Simulation summary

Within PBE, Ta2N3 (space group P-4m2) is found to have a density of 12.95 g/cm³, an energy above competing phases of 33 meV/atom, a cohesive energy of 7.45 eV/atom and a states at Fermi level of 0.21 per eV per atom.

Within r2SCANh, BeCrF4 (space group C2/c) is found to have a calculated band gap of 4.43 eV.

When Cs2Te (Pnma) is measured, the band gap is 3.3 eV. Cs2Te (space group Cmcm) was studied in HSE06, where its calculated band gap equals 2.15 eV.

Within r2SCAN+rVV10, V2Mg2O5 (space group C2/m) is found to have a largest atomic moment of 1.45 μB, a magnetisation of 0.00 T and a lead of parallel spins over the best other order of -54 meV per magnetic atom.